DFT results

## bare GaAs(110), B atom (bonded to 3 F, and to As of the surface) of intact adsorbed BF3, coverage 0.74 per nm²
r²SCAN ΔSCF on r²SCAN+rVV10 geometries results
remark: its lab check passed, but had no case like this
B 1s binding energy (referenced to the vacuum level of the adsorbate-free surface, calibrated to one measured line): 198.18 eV

## amorphous InGaZnO₄ surface at a coverage of 6.9 OH per nm², B atom (in BCl; bonded to Cl, and to 2 O of the surface) of the adsorbed product of the step O-H* + O-BCl2* → (O)2BCl* + HCl (earlier: BCl3 binds at O-H and loses Cl as HCl), coverage 0.86 per nm²
r²SCAN ΔSCF on r²SCAN+rVV10 geometries results
remark: its lab check passed, but had no case like this; one small patch, and a learned potential made the glass; the surface is metastable, as it has a lower form; the product may have lower forms
B 1s binding energy (referenced to the vacuum level of the adsorbate-free surface, calibrated to one measured line): 196.72 eV

## bare TiO₂ anatase (101) surface, B atom (bonded to 3 F, and to O of the surface) of intact adsorbed BF3, coverage 0.86 per nm²
HSE06 ΔSCF on r²SCAN+rVV10 geometries results
remark: its lab check passed, but had no case like this
B 1s binding energy (referenced to the vacuum level of the adsorbate-free surface, calibrated to one measured line): 199.00 eV

## surface-hydroxylated m-HfO₂(001) (7.6 OH_br/nm²), B atom (bonded to 3 Cl, and to O of the surface) of intact adsorbed BCl3, coverage 0.95 per nm²
PBEsol ΔSCF on r²SCAN+rVV10 geometries results
remark: its lab check passed, but had no case like this
B 1s binding energy (referenced to the vacuum level of the adsorbate-free surface, calibrated to one measured line): 197.98 eV

## amorphous SiO₂ terminated with 2.1 OSiMe3 and 2.1 OH per nm², B atom (in BCl2; bonded to 2 Cl, and to C of the surface) of reacted BCl3 (split into CH3BCl2 (with CH3 from the slab, with no bond to the surface) and Cl (on Si)), coverage 0.69 per nm²
r²SCAN ΔSCF on r²SCAN+rVV10 geometries results
remark: its lab check passed, but had no case like this; one small patch, and a learned potential made the glass; the surface is metastable, as it has a lower form; other products may be lower
B 1s binding energy (referenced to the vacuum level of the adsorbate-free surface, calibrated to one measured line): 197.49 eV

## amorphous Si3N4 with 4.3 F and 4.3 NH per nm², B atom (bonded to 3 Cl, and to N of the surface) of intact adsorbed BCl3, coverage 0.86 per nm²
r²SCAN ΔSCF on r²SCAN+rVV10 geometries results
remark: its lab check passed, but had no case like this; one small patch, and a learned potential made the glass; the surface is metastable, as it has a lower form
B 1s binding energy (referenced to the vacuum level of the adsorbate-free surface, calibrated to one measured line): 197.17 eV

## bare Si₀.₅Ge₀.₅(100) slab with surface dimers buckled in a p(2 × 2) pattern, B atom (in BCl2; bonded to 2 Cl, and to Ge of the surface) of reacted BCl3 (split into BCl2 (on Ge) and Cl (on Si)), coverage 0.82 per nm²
PBEsol ΔSCF on r²SCAN+rVV10 geometries results
remark: its lab check passed, but had no case like this; one random arrangement of the alloy; other products may be lower; less sure, as electrons probably drifted into a level that the hole pulls down
B 1s binding energy (referenced to the vacuum level of the adsorbate-free surface, calibrated to one measured line): 196.28 eV